crystal & case & method & remark & ¹⁷O quadrupole coupling C_Q (eQV_zz/h) [MHz] \\
\hline
low-density amorphous structure of InGaZnO4 at 5.53 grams per cubic centimetre & O atom (bonded to 3 In and 1 Ga; 3.21 Å from the defect) at an O vacancy holding one H (charge -1; as H on metal; the missing O was bonded to 3 In and 1 Ga; nearest metals Ga at 1.9 Å, In at 2.6 Å, In at 2.7 Å, In at 3.1 Å and Ga at 3.2 Å) & HSE06 on r2SCAN geometries & such values missed their lab check; a learned potential made the glass; metals trap two of the electrons, and in HSE06 such forms are almost never as stable as charge +1; includes a lasting rearrangement of the glass; the sign means little, as η is near 1 & 1.92 \\